compound, symmetry, case, method, remark, result
(110)-oriented tetragonal Sn2Pb3SeTe4 surface, I4/mmm, film 12.6 angstroms in thickness, HISS, -, calculated band-gap energy 1.0 eV
trigonal VHf6Sb2, P31m, "neutral v_Hf (14-fold site), 27-atom host supercell, chemical potentials taken from the elemental phases", PET-MAD-S 1.6 (machine-learned potential), -, formation energy 1.2 eV
monoclinic Zn2Cs2STe2, C2/m, -, PET-OMat-S (machine-learned potential), -, lowest zone-center optical phonon frequency (negative if imaginary) 27.95 cm-1
tetragonal GaInS2, I4/mcm, "Si_Ga, on 1 of 8 sublattice sites", SOGGA11, -, density of states N(E) averaged over approximately EF ± 0.4 eV 0.056 states/eV per atom
tetragonal Zn3AuIr2, P4/mmm, -, PBEsol, -, atomic volume 14 Å³/atom
tetragonal Ir5Sc2P2, P4/mmm, "neutral Ir_i, supercell size: 36 atoms", N12, -, density of states N(E) averaged over approximately EF ± 0.4 eV 0.396 states/eV per atom
Zr4AuAg, P4/mmm, "(110) surface, 4.6 Å film", SG4, -, electron work function 3.9 eV
trigonal Pt4HfSe9Te, P3m1, -, GFN1-xTB (tight binding), -, density of states N(E) averaged over approximately EF ± 0.4 eV 0.398 states/eV per atom
hexagonal In2FeTi6, P-62m, "neutral V_Ti (13-fold site), supercell size: 27 atoms", TM, -, density of states N(E) averaged over approximately EF ± 0.4 eV 1.145 states/eV per atom
ZrPt2Se4Te2, Cm, "sheet, 1 layer", HSE06+D3(BJ), doubtful: it includes the strain energy of another functional's geometry, ΔHf -0.5 eV per atom
Ca5ZnIn4, P4/mmm, "(110) surface, 5.3 Å film", LDA, "doubtful: the cells may differ in a second way, such as a distortion that only some of them made, so their differences needn't come from the stated change", electron work function 2.4 eV
tetragonal Pb2Pu, I41/amd, "neutral Pb_i, 24-atom cell, Pb-rich growth conditions", PET-OMat-S (machine-learned potential), "doubtful: the cell, or its vacuum, may be too small for this result", formation energy 1.8 eV